Calculated properties

| compound | space group | system | theory | mean density of states in a window of roughly ±0.2 eV centred on E_F [states/eV per atom] |
|---|---|---|---|---|
| Nb5V | C2/m | (100) surface, 14.5 Å film | r²SCAN+SOC | 1.179 |